Calculated properties

| Formula | Symmetry | System | Method | Remark | Result | experiment |
|---|---|---|---|---|---|---|
| SnGe2N4 | P2_1/m, #11 | (010)-oriented surface, 8.1-Å-thick slab | PBE+D3 | - | conduction band minimum below the vacuum level 5.71 eV | - |
| BiSb3Se3Te3 | Cm, #8 | neutral Sb-on-Se antisite (Sb_Se) (next to 3 Sb), vs. pure elements, 30 atoms/cell | PBEsol+D3(BJ) | doubtful: it includes the strain energy of another functional's geometry | energy of formation 0.88 eV | - |
| Nb3VC2N2 | P-6m2 | (11-20) surface, 3.6 Å film | PBE | - | mean density of states in a window of roughly ±0.2 eV centred on EF 0.920 states/eV per atom | - |
| SrMgO2 | Pnma | - | rigid-ion Morse (force field) | - | cell volume per atom 14.1 Å3/atom | - |
| MgCdZn4O6 | Cm, #8 | - | PBEsol | - | unit-cell edge length a 17.06 Å; b-axis length 3.267 Å; c lattice constant 5.687 Å | - |
| Pt8Ge3Si5 | Cm | neutral Ge-on-Pt antisite (site 5 of 6), 32-atom cell | PBEsol | - | mean density of states in a window of roughly ±0.4 eV centred on EF 0.289 states/eV per atom | - |
| Si2SnC | P31m, #157 | - | PET-MAD-S 1.6 (machine-learned potential) | - | shear modulus (VRH average) 69.45 GPa; VRH Young's modulus 172.6 GPa; elastic stiffness coefficient c11 207.4 GPa; elastic stiffness coefficient c12 64.00 GPa; elastic stiffness coefficient c13 56.58 GPa; elastic stiffness coefficient c33 236.1 GPa | - |
| ordered Ga0.75Al0.25Sb | Cm, #8 | (010)-oriented surface, 8.7-Å-thick slab | PBEsol | - | surface energy γ 0.57 J m⁻² | - |
| fcc metallic silver | - | (110)-oriented surface, 8.6-Å-thick slab | PBEsol | - | calculated bandgap energy 0.00 eV | bulk Ag (Fm-3m): band gap 0 eV (a metal, no gap) |
| KSbSe2 | P2/c, #13 | (001)-oriented surface, 18.8-Å-thick slab | r2SCAN | doubtful: it includes the strain energy of another functional's geometry | surface energy γ 0.14 J m⁻² | - |
| Sb2STe2 | R3m, #160 | two-dimensional (2D) nanosheet, thickness of 2 layers | PBE+D3(BJ) | - | calculated bandgap energy 0.32 eV | - |
| ordered MgS0.6Te0.4 | I-4m2, #119 | (100)-oriented surface, 4.3-Å-thick slab | PBE | - | ionisation energy 4.88 eV | - |